Computed values

1. La3Pd7Ag2 (R-3m): DFT (r2SCAN) (remark: metallic, and in good metals electrons carry most of the heat) ratio of bulk modulus to shear modulus 3.93, longitudinal sound velocity 3.99 km/s, transverse sound velocity 1.74 km/s, Debye-averaged speed of sound 1.96 km/s, characteristic Debye temperature Θ 217 K, κL,min 0.57 W/m·K
2. Cs3B6H12Se4Br (P6_3mc): DFT (r2SCAN) ratio of bulk modulus to shear modulus 1.57, longitudinal sound velocity 2.66 km/s, transverse sound velocity 1.56 km/s, Debye-averaged speed of sound 1.73 km/s, characteristic Debye temperature Θ 201 K, κL,min 0.49 W/m·K
3. ZnGa2Te2S2 (P1): r²SCAN+rVV10 ratio of bulk modulus to shear modulus 1.69, longitudinal sound velocity 4.02 km/s, transverse sound velocity 2.31 km/s, Debye-averaged speed of sound 2.57 km/s, characteristic Debye temperature Θ 260 K, κL,min 0.56 W/m·K
4. PdPt3 (Pm-3m): DFT (r2SCAN) (remark: metallic, and in good metals electrons carry most of the heat) ratio of bulk modulus to shear modulus 3.98, longitudinal sound velocity 4.12 km/s, transverse sound velocity 1.79 km/s, Debye-averaged speed of sound 2.02 km/s, characteristic Debye temperature Θ 243 K, κL,min 0.70 W/m·K
5. TiTa (P2_1/m): DFT (r2SCAN) (remark: metallic, and in good metals electrons carry most of the heat) ratio of bulk modulus to shear modulus 2.97, longitudinal sound velocity 4.43 km/s, transverse sound velocity 2.14 km/s, Debye-averaged speed of sound 2.40 km/s, characteristic Debye temperature Θ 275 K, κL,min 0.72 W/m·K
6. naquite (iron monosilicide): DFT (r2SCAN) ratio of bulk modulus to shear modulus 1.47, longitudinal sound velocity 7.70 km/s, transverse sound velocity 4.60 km/s, Debye-averaged speed of sound 5.09 km/s, characteristic Debye temperature Θ 682 K, κL,min 1.9 W/m·K; vs experimental value: Debye temperature = 520 K
7. Ti2TaGe (P4/mmm): DFT (r2SCAN) (remark: metallic, and in good metals electrons carry most of the heat) ratio of bulk modulus to shear modulus 3.21, longitudinal sound velocity 4.89 km/s, transverse sound velocity 2.29 km/s, Debye-averaged speed of sound 2.58 km/s, characteristic Debye temperature Θ 303 K, κL,min 0.82 W/m·K
8. Sr2Pd3AsP2 (Immm): DFT (r2SCAN) (remark: metallic, and in good metals electrons carry most of the heat) ratio of bulk modulus to shear modulus 2.11, longitudinal sound velocity 4.82 km/s, transverse sound velocity 2.60 km/s, Debye-averaged speed of sound 2.90 km/s, characteristic Debye temperature Θ 319 K, κL,min 0.76 W/m·K
9. Sc2V3O8 (P-1): r²SCAN+U ratio of bulk modulus to shear modulus 2.46, longitudinal sound velocity 8.18 km/s, transverse sound velocity 4.20 km/s, Debye-averaged speed of sound 4.70 km/s, characteristic Debye temperature Θ 631 K, κL,min 1.9 W/m·K
10. ternary skutterudite Ge3Ir2Se3 (R-3): DFT (r2SCAN) ratio of bulk modulus to shear modulus 1.56, longitudinal sound velocity 5.05 km/s, transverse sound velocity 2.97 km/s, Debye-averaged speed of sound 3.29 km/s, characteristic Debye temperature Θ 361 K, κL,min 0.83 W/m·K
11. BaSrMgBi2 (Cmc2_1): r²SCAN+rVV10 ratio of bulk modulus to shear modulus 1.58, longitudinal sound velocity 3.07 km/s, transverse sound velocity 1.80 km/s, Debye-averaged speed of sound 1.99 km/s, characteristic Debye temperature Θ 178 K, κL,min 0.33 W/m·K
12. Ba2BiVO6 (Cmc21): DFT (r2SCAN) ratio of bulk modulus to shear modulus 2.57, longitudinal sound velocity 3.44 km/s, transverse sound velocity 1.74 km/s, Debye-averaged speed of sound 1.95 km/s, characteristic Debye temperature Θ 218 K, κL,min 0.54 W/m·K
13. Ba3PdIn3 (C2/m): DFT (r2SCAN) (remark: metallic, and in good metals electrons carry most of the heat) ratio of bulk modulus to shear modulus 2.66, longitudinal sound velocity 2.66 km/s, transverse sound velocity 1.33 km/s, Debye-averaged speed of sound 1.49 km/s, characteristic Debye temperature Θ 135 K, κL,min 0.27 W/m·K
14. Rb5OIBr2 (Immm): r²SCAN+rVV10 ratio of bulk modulus to shear modulus 2.07, longitudinal sound velocity 2.67 km/s, transverse sound velocity 1.45 km/s, Debye-averaged speed of sound 1.62 km/s, characteristic Debye temperature Θ 143 K, κL,min 0.27 W/m·K
15. MnRhIr4 (C2/m): DFT (r2SCAN) (remark: metallic, and in good metals electrons carry most of the heat) ratio of bulk modulus to shear modulus 1.67, longitudinal sound velocity 5.42 km/s, transverse sound velocity 3.12 km/s, Debye-averaged speed of sound 3.47 km/s, characteristic Debye temperature Θ 429 K, κL,min 1.1 W/m·K
16. Sc3Au2Ga4 (C2/m): DFT (r2SCAN) (remark: metallic, and in good metals electrons carry most of the heat) ratio of bulk modulus to shear modulus 1.86, longitudinal sound velocity 4.61 km/s, transverse sound velocity 2.58 km/s, Debye-averaged speed of sound 2.87 km/s, characteristic Debye temperature Θ 325 K, κL,min 0.79 W/m·K
17. Bi4Cu3V2O14 (P-1): DFT (r2SCAN) ratio of bulk modulus to shear modulus 1.89, longitudinal sound velocity 3.75 km/s, transverse sound velocity 2.09 km/s, Debye-averaged speed of sound 2.33 km/s, characteristic Debye temperature Θ 291 K, κL,min 0.78 W/m·K
18. ordered CoIn0.5Ga0.5 (P4/mmm): DFT (r2SCAN) (remark: metallic, and in good metals electrons carry most of the heat) ratio of bulk modulus to shear modulus 1.90, longitudinal sound velocity 4.95 km/s, transverse sound velocity 2.75 km/s, Debye-averaged speed of sound 3.06 km/s, characteristic Debye temperature Θ 383 K, κL,min 1.0 W/m·K
19. Y2TaB6 (P6/mmm): DFT (r2SCAN) (remark: metallic, and in good metals electrons carry most of the heat) ratio of bulk modulus to shear modulus 1.13, longitudinal sound velocity 7.82 km/s, transverse sound velocity 4.98 km/s, Debye-averaged speed of sound 5.47 km/s, characteristic Debye temperature Θ 734 K, κL,min 2.0 W/m·K
20. Y3PtIn3Ge2 (P-62m): DFT (r2SCAN) (remark: metallic, and in good metals electrons carry most of the heat) ratio of bulk modulus to shear modulus 2.27, longitudinal sound velocity 4.11 km/s, transverse sound velocity 2.16 km/s, Debye-averaged speed of sound 2.42 km/s, characteristic Debye temperature Θ 256 K, κL,min 0.59 W/m·K
21. TiVMn (Imma): DFT (r2SCAN) (remark: metallic, and in good metals electrons carry most of the heat) ratio of bulk modulus to shear modulus 1.54, longitudinal sound velocity 5.89 km/s, transverse sound velocity 3.48 km/s, Debye-averaged speed of sound 3.85 km/s, characteristic Debye temperature Θ 472 K, κL,min 1.2 W/m·K
22. Sc2CuGa (P4/mmm): DFT (r2SCAN) (remark: metallic, and in good metals electrons carry most of the heat) ratio of bulk modulus to shear modulus 1.80, longitudinal sound velocity 5.53 km/s, transverse sound velocity 3.12 km/s, Debye-averaged speed of sound 3.47 km/s, characteristic Debye temperature Θ 395 K, κL,min 0.96 W/m·K
23. Y3ZnN (Cmcm): DFT (r2SCAN) (remark: metallic, and in good metals electrons carry most of the heat) ratio of bulk modulus to shear modulus 1.73, longitudinal sound velocity 5.15 km/s, transverse sound velocity 2.94 km/s, Debye-averaged speed of sound 3.27 km/s, characteristic Debye temperature Θ 351 K, κL,min 0.80 W/m·K
24. BaPt(AsO4)2 (P-3): DFT (r2SCAN) ratio of bulk modulus to shear modulus 1.59, longitudinal sound velocity 4.18 km/s, transverse sound velocity 2.45 km/s, Debye-averaged speed of sound 2.71 km/s, characteristic Debye temperature Θ 335 K, κL,min 0.87 W/m·K